Computed values

beta-Ga2O3 (No. 12), calcium–beryllium defect pair (CaGa–BeGa), charge -1, spin 1/2, on the Ga site with 4 O at a mean 1.84 Å and the Ga site with 6 O at a mean 2.00 Å, about C1 symmetry, nucleus: Ga with 4 O at 1.84 to 1.87 Å, 2.92 Å from the atom with the most spin
functional: PBEsol on HSE06 geometries
remark: the isotropic part lacks core polarization
isotropic ⁶⁹Ga hyperfine coupling a: -24.5 MHz
axial ⁶⁹Ga hyperfine coupling b (A∥ = a + 2b): 0.70 MHz

SiO2 on Si0.75Ge0.25(001) strained to Si, Si atom (bonded to 3 Si at 2.32 to 2.36 Å and 1 Ge at 2.40 Å; 3.9 Å from the defect's centre; 6.3 Å into the Si0.75Ge0.25 from the interface) at a Ge vacancy (charge 0; 6.3 Å into the Si0.75Ge0.25 from the interface) in a stack
functional: PBEsol ΔSCF on HSE06 geometries
remark: atoms' shifts narrowly missed their lab check; one small model of the interface; the alloy is an ordered stand-in; the frozen core made Si's shifts 12% too large in test molecules
core-level Si 2p binding-energy shift (relative to the mean line inside the Si0.75Ge0.25 without the defect): -0.27 eV
initial-state part of the Si 2p shift (relative to the mean line inside the Si0.75Ge0.25 without the defect): -0.22 eV
final-state (screening) part of the Si 2p shift (relative to the mean line inside the Si0.75Ge0.25 without the defect): -0.05 eV